Relaxed structures from a DFT study of N on P's site next to O on P's site in GaP (F-43m)

They can include metastable forms, forms that only their symmetry keeps from distorting, and reference structures, such as a clean host or a free molecule. Many lattices were held, and may come from another functional. Learned potentials proposed many of the starting structures, and made any amorphous part.

A supercell with the defect (108 Ga, 1 N, 1 O and 106 P atoms, charge +1), relaxed in r2SCAN:
216
Lattice="0 0 16.3558 0 16.3559 0 -16.3559 0 0" pbc="T T T"
Ga -8.167 2.727 0.002
Ga -2.73 2.728 0.002
Ga -10.905 5.454 0.003
Ga -5.445 5.456 0.009
Ga -0.004 5.458 0.004
Ga -13.637 8.186 0.007
Ga -8.16 8.2 0.013
Ga -10.912 10.913 0.014
Ga -8.162 13.631 0.009
Ga -2.717 8.225 0.056
Ga -5.348 10.95 0.061
Ga -0.149 16.27 0.086
Ga -2.536 13.809 0.159
P -15.046 1.326 1.348
P -15.059 12.328 1.344
N -1.333 15.05 1.306
P -4.019 1.295 1.36
P -9.527 1.36 1.366
P -12.281 4.077 1.361
P -6.785 4.066 1.372
P -1.362 4.088 1.363
P -14.995 6.818 1.368
P -9.538 6.828 1.371
P -4.08 6.824 1.375
P -12.309 9.577 1.377
P -6.774 9.575 1.373
P -9.535 12.27 1.366
P -12.264 15 1.356
P -6.79 14.987 1.369
P -1.356 9.619 1.452
P -3.918 12.339 1.459
Ga -16.305 14.069 2.287
Ga -2.536 16.197 2.547
Ga -13.622 0.029 2.698
Ga -16.349 2.73 2.723
Ga -10.898 2.727 2.719
Ga -5.406 2.678 2.724
Ga -8.163 5.447 2.726
Ga -2.722 5.45 2.728
Ga -13.63 5.454 2.726
Ga -10.921 8.196 2.729
Ga -5.435 8.193 2.731
Ga -0.002 8.177 2.726
Ga -8.167 10.911 2.731
Ga -13.68 10.951 2.75
Ga -10.897 13.637 2.718
Ga -5.422 13.626 2.73
Ga -8.162 16.346 2.725
Ga -2.63 10.989 2.953
P -1.359 1.312 4.016
P -3.918 14.897 4.017
P -15.059 15.012 4.027
P -6.766 1.318 4.087
P -12.268 1.363 4.086
P -14.992 4.09 4.087
P -9.533 4.084 4.09
P -4.083 4.077 4.081
P -12.296 6.844 4.091
P -6.803 6.822 4.091
P -1.367 6.816 4.093
P -9.541 9.547 4.086
P -4.078 9.547 4.129
P -15.089 9.619 4.09
P -12.271 12.278 4.078
P -6.796 12.265 4.09
P -9.535 14.99 4.085
O -1.597 12.014 4.341
Ga -0.025 0.01 5.441
Ga -13.636 2.723 5.449
Ga -8.158 2.696 5.443
Ga -2.722 2.688 5.409
Ga -5.456 5.434 5.449
Ga -0.005 5.447 5.449
Ga -10.916 5.458 5.447
Ga -13.681 8.224 5.447
Ga -10.906 10.907 5.449
Ga -0.222 10.979 5.377
Ga -2.63 13.403 5.367
Ga -13.68 13.606 5.404
Ga -8.167 13.625 5.444
Ga -10.912 16.341 5.443
Ga -5.348 16.295 5.406
Ga -2.746 8.147 5.475
Ga -8.187 8.171 5.451
Ga -5.474 10.881 5.475
P -15.089 12.266 6.737
P -1.355 14.904 6.737
P -15.002 1.35 6.804
P -9.541 1.345 6.804
P -4.067 1.338 6.796
P -12.272 4.084 6.81
P -6.816 4.071 6.813
P -1.366 4.062 6.79
P -15.004 6.82 6.809
P -9.551 6.811 6.815
P -4.103 6.789 6.829
P -6.833 9.526 6.83
P -1.403 9.537 6.819
P -12.283 9.551 6.805
P -4.077 12.227 6.809
P -9.541 12.27 6.809
P -12.309 14.979 6.779
P -6.774 14.983 6.78
Ga -13.681 10.909 8.132
Ga -2.717 16.299 8.13
Ga -10.901 2.719 8.171
Ga -5.444 2.705 8.168
Ga -0.006 2.716 8.17
Ga -8.181 5.444 8.176
Ga -2.724 5.429 8.175
Ga -13.634 5.453 8.173
Ga -10.916 8.18 8.175
Ga -5.459 8.166 8.19
Ga -0.004 8.18 8.176
Ga -8.187 10.905 8.185
Ga -2.745 10.881 8.209
Ga -10.921 13.627 8.159
Ga -5.435 13.625 8.163
Ga -0.002 13.63 8.179
Ga -13.637 16.348 8.17
Ga -8.16 16.343 8.156
P -6.811 1.349 9.535
P -1.367 1.33 9.511
P -12.27 1.355 9.531
P -15.001 4.085 9.534
P -9.544 4.082 9.539
P -4.087 4.072 9.541
P -12.274 6.815 9.541
P -1.371 6.813 9.543
P -15.004 9.547 9.535
P -9.551 9.541 9.545
P -12.296 12.264 9.512
P -6.803 12.265 9.534
P -1.367 12.262 9.54
P -14.995 14.988 9.538
P -9.538 14.984 9.528
P -4.08 14.981 9.531
P -6.822 6.806 9.55
P -4.103 9.527 9.567
Ga -13.63 2.725 10.899
Ga -8.175 2.721 10.9
Ga -2.721 2.706 10.895
Ga -5.448 5.447 10.909
Ga -0.003 5.445 10.91
Ga -10.904 5.453 10.903
Ga -13.634 8.182 10.902
Ga -8.181 8.18 10.912
Ga -2.724 8.181 10.926
Ga -10.916 10.909 10.898
Ga -5.456 10.907 10.921
Ga -0.005 10.907 10.908
Ga -13.63 13.63 10.902
Ga -8.163 13.629 10.908
Ga -2.722 13.627 10.906
Ga -5.445 16.347 10.899
Ga -10.905 16.353 10.902
Ga -0.004 16.352 10.898
P -14.998 1.361 12.262
P -9.537 1.357 12.266
P -4.089 1.357 12.265
P -12.268 4.089 12.266
P -6.815 4.087 12.269
P -1.366 4.073 12.282
P -15.001 6.821 12.271
P -9.544 6.816 12.273
P -4.087 6.815 12.283
P -12.272 9.545 12.271
P -6.816 9.543 12.285
P -1.366 9.566 12.294
P -14.992 12.269 12.266
P -9.533 12.266 12.272
P -4.082 12.274 12.278
P -12.281 14.995 12.279
P -6.785 14.983 12.289
P -1.362 14.993 12.267
Ga -13.653 0.01 13.648
Ga -16.349 2.708 13.647
Ga -10.901 2.727 13.628
Ga -5.449 2.726 13.629
Ga -13.63 5.457 13.63
Ga -8.175 5.456 13.635
Ga -2.721 5.46 13.65
Ga -10.901 8.185 13.636
Ga -0.005 8.186 13.64
Ga -13.636 10.907 13.633
Ga -16.348 13.632 13.625
Ga -10.898 13.636 13.628
Ga -8.167 16.353 13.628
Ga -2.731 16.354 13.628
Ga -5.444 8.187 13.651
Ga -8.159 10.913 13.66
Ga -2.723 10.947 13.668
Ga -5.406 13.632 13.677
P -1.38 1.339 15.017
P -12.267 1.362 14.994
P -6.806 1.361 14.995
P -14.998 4.094 14.994
P -9.537 4.09 14.999
P -4.089 4.091 14.999
P -12.27 6.824 15
P -6.811 6.821 15.006
P -1.367 6.845 15.026
P -15.001 9.552 15.006
P -9.541 9.552 15.01
P -4.067 9.56 15.017
P -12.268 12.27 14.992
P -6.766 12.269 15.038
P -1.358 12.34 15.044
P -15.046 15.008 15.029
P -9.527 14.989 14.995
P -4.019 14.996 15.06
Ga -13.653 2.708 16.346
Ga -0.025 10.915 16.345
Ga -13.622 13.657 16.327
Ga -10.89 0.005 16.351
Ga -5.439 0.002 16.353
